Calculated properties

The point defect Al_Si in orthorhombic W₂Si [Fddd] (site fraction 1/12) was studied in HSE06, where its substitution energy E_sub equals 0.85 eV. The point defect Na_Ca in rhombohedral CaSnO₃ (calcium stannate) [R3̄] (site fraction 1/8) was studied in HSE06 (remark: doubtful: it includes the strain energy of another functional's geometry), where its substitution energy E_sub equals 5.86 eV. The point defect Ru_Sc (site 2 of 3) in B-type scandium oxide (site fraction 1/12) was studied in PBEsol, where its substitution energy E_sub equals 8.43 eV. The point defect As_Sn (site 3 of 6) in monoclinic SiSn [Pm] (site fraction 1/12) was studied in LDA (remark: doubtful: it includes the strain energy of another functional's geometry), where its substitution energy E_sub equals -0.15 eV. The point defect Mg_Ir (site 1 of 2) in tetragonal FeIr₃ [P4/mmm] (site fraction 1/24) was studied in MACE-MPA-0 (machine-learned potential), where its substitution energy E_sub equals -0.08 eV. The point defect Sr_In (site 2 of 2) in bixbyite indium oxide (site fraction 1/16) was studied in HSE06 (remark: doubtful: it includes the strain energy of another functional's geometry), where its substitution energy E_sub equals 0.83 eV. The point defect In_Zn (site 3 of 7) in triclinic MgZn₇S₇Te [P1] (site fraction 1/14) was studied in PET-OMAD-S (machine-learned potential), where its substitution energy E_sub equals 1.15 eV. Within PBEsol, the point defect Sb_Mo in trigonal MoVSe₂Te₂ [P3m1] (site fraction 1/4) (remark: doubtful: it includes the strain energy of another functional's geometry) is found to have a substitution energy E_sub of 3.68 eV. Within r2SCAN, the point defect Ni_Pd in tetragonal HfZr₂Pd [P4/mmm] (site fraction 1/8) is found to have a substitution energy E_sub of 0.88 eV. O substituting for S (6-fold site) in BaHfS3 [Cmmm] (1 in 18) was studied in r2SCAN, where its substitution energy E_sub equals -2.56 eV. Within SevenNet-l3i5 (machine-learned potential), Pd substituting for Pt in PtAg2Cu3 [Cm] (1 in 9) is found to have a substitution energy E_sub of 0.05 eV. Within PBEsol, the point defect Li_Mg in orthorhombic MgPd₃O₆ [Cmmm] (site fraction 1/4) is found to have a substitution energy E_sub of 2.78 eV. Within r²SCAN+rVV10, the point defect Fe_Rh in tetragonal ScRhPtSn [I4̄m2] (site fraction 1/8) is found to have a substitution energy E_sub of 2.01 eV. Within rVV10, As substituting for Se in ZrPtS2Se2 [P-3m1] (1 in 8) is found to have a substitution energy E_sub of 0.77 eV. The point defect Ti_V in rhombohedral Hf₂Nb₂VC₅ [R3m] (site fraction 1/4) was studied in SCAN+rVV10 (remark: doubtful: it includes the strain energy of another functional's geometry), where its substitution energy E_sub equals -1.22 eV. Sn substituting for S (site 1 of 2) in 4H-ZnS [P63mc] (1 in 16) was studied in HSE06 (remark: doubtful: it includes the strain energy of another functional's geometry), where its substitution energy E_sub equals 4.86 eV.